Calculated properties

## aluminium nitride, Ta_Al, charge -1, spin 3/2, about Cs symmetry, nucleus: Al with 4 N at 1.86 to 1.95 Å, 2.93 Å from the atom with the most spin, mean of 2 alike
HSE results
remark: sensitive to the k-mesh; the isotropic part lacks core polarization
²⁷Al isotropic hyperfine coupling constant: 1.69 MHz
²⁷Al anisotropic hyperfine constant b (A∥ = a + 2b): 2.61 MHz

## α-aluminum(III) oxide, Hg_Al, charge +1, spin 1, about C3 symmetry, nucleus: Al with 6 O at 1.84 to 1.98 Å, 3.27 Å from the atom with the most spin, mean of 3 alike
HSE results
remark: the isotropic part lacks core polarization
²⁷Al isotropic hyperfine coupling constant: -3.41 MHz
²⁷Al anisotropic hyperfine constant b (A∥ = a + 2b): 0.35 MHz